r2SCAN+rVV10 run on Pt(111) on ReO3(110) (rhenium trioxide structure) finished: equilibrium interfacial distance d_0 = 2.09 angstrom